First-principles data

With r²SCAN+rVV10, we obtain for a Cu_Al center in In₃AlAs₄ (space group P-43m, no. 215) (ordered phase of the alloy) a QTAIM charge of the Cu atom with the defect in the -1 charge state of 0.29 e and a QTAIM charge of the Cu atom with the defect in the -2 charge state of 0.22 e.

Calculations on interstitial Cu in cubic Y2O3 (space group Ia-3) with r²SCAN yield a QTAIM charge of the Cu atom with the defect in the +3 charge state of 1.15 e, a QTAIM charge of the Cu atom with the defect in the +2 charge state of 0.96 e and a QTAIM charge of the Cu atom with the defect in the +1 charge state of 0.54 e.

Calculations on a top Cu atom (originally bonded to 3 Cl) carrying 1 CNCH3 on CuCl(110) (1.60 nm² cell) with r²SCAN+rVV10 (remark: the whole slab distorted, so it may not be the real surface) yield a Bader charge of the Cu atom of 0.70 e, a summed ligand Bader charge of 0.02 e, an outward displacement Δz of the copper atom of 0.80 angstrom, a minimum bond length of the Cu atom to the surface of 2.35 angstrom and a number of bonds still linking the Cu atom to the surface of 3.

With r²SCAN+rVV10, we obtain for a top Cu atom (originally bonded to 4 Cl) carrying 1 HCOO (the surface has 1 Cl fewer) on CuCl₂(001) surface (A = 1.67 nm² per surface cell) (remark: a lower magnetic state may exist) a Bader charge of the Cu atom of 1.06 e, a summed ligand Bader charge of -0.59 e, an outward displacement Δz of the copper atom of -0.06 angstrom, a minimum bond length of the Cu atom to the surface of 2.27 angstrom and a number of bonds still linking the Cu atom to the surface of 3.